DFT results

| formula | symmetry | system | method | net μ$_{spin}$ per cell [μB] | largest atomic spin magnetic moment [μB] |
|---|---|---|---|---|---|
| tetragonal SrHfO3 | I4/mcm | Na substituting for Hf, 12.5% Na | r2SCAN meta-GGA | 2.999 | 0.356 |